With DFT-PBE, we obtain for Ta2W4CN5 (space group P3m1) a formation energy of -0.4 eV atom⁻¹.
With MS2, we obtain for HfMo3N6Ti2 (space group P3m1, #156) (remark: doubtful: it includes the strain energy of another functional's geometry) a formation energy of -1.0 eV atom⁻¹.
With DFT (r2SCAN), we obtain for HfZr3C4 (space group Pm-3m) a formation energy of -1.1 eV atom⁻¹.
Calculations on Si8TaTi2V (space group C222, #21) with LAK (remark: doubtful: it includes the strain energy of another functional's geometry) yield a formation energy of -0.4 eV atom⁻¹.
With MACE-MPA-0 (machine-learned potential), we obtain for Ge3Ru6Si3Ti (space group P3m1, #156) a formation energy of -0.3 eV atom⁻¹.
Calculations on AsBaFHg (space group P4/nmm, #129) with SCAN (remark: doubtful: it includes the strain energy of another functional's geometry) yield a formation energy of -1.9 eV atom⁻¹.
With DFT-PBE, we obtain for Mn2Ni (space group I4/mmm, #139) (remark: not the ground state) a formation energy of 0.1 eV atom⁻¹.
With MACE-MPA-0 (machine-learned potential), we obtain for HfO9Pb3Zr2 (space group Pm, #6) a formation energy of -2.6 eV atom⁻¹.
Calculations on HNaO4Se (space group P2_1/c, #14) with SCAN (remark: doubtful: it includes the strain energy of another functional's geometry) yield a formation energy of -1.2 eV atom⁻¹. In experiments on HNaO4Se (phase not stated), the formation enthalpy is -822.23 kJ/mol, or -1.2174 eV/atom (single crystal, 298.15 K, solution calorimetry).
Calculations on SnSi5C6 (space group P3m1) with DFT (LDA) (remark: doubtful: it includes the strain energy of another functional's geometry) yield a formation energy of 0.0 eV atom⁻¹.
With DFT (r2SCAN), we obtain for TiSiO4 (space group P-3m1) a formation energy of -3.0 eV atom⁻¹.
With DFT (r2SCAN), we obtain for RhCuAl2 (space group P4/mmm) a formation energy of -0.7 eV atom⁻¹.